| Compound | Space group | Functional | Remark | Harmonic average of the effective mass of holes over crystal directions [m_e] |
|---|---|---|---|---|
| Ge₃PbSn₂Te₆ | P1 | GGA-PBEsol | doubtful: the gap is so narrow that the bands may be inverted | 0.346 |